Computed values

Within rev-vdW-DF2, Co(CH2CHCH)/Co(0001) is found to have a shortest Co(adsorbate)–Co(surface) bond length of 2.23 Å, a shortest C-Co distance (adsorbate C, surface Co) of 2.02 Å, a r(Co–C) within the adsorbate of 2.10 Å, a longest C–H bond in the adsorbed species of 1.14 Å and a length of the longest C-C bond within the adsorbed species of 1.45 Å.